{"formula": "Hf2PtSe6", "sg": "R-3", "xc": "rVV10", "enthalpy of formation [eV atom⁻¹]": -0.9}
{"formula": "TaNiSb", "sg": "P6_3/mmc", "xc": "DFT (LDA)", "remark": "doubtful", "average DOS within approximately ±0.2 eV of the Fermi level [states/eV per atom]": 0.676}